* L10 NiCu in P4/mmm, (110) surface, 10.5 Å film: WC work function 4.9 eV
* KRbCl₂ in P4/mmm, No. 123: DFT (PBE) volume 35 Å³ per atom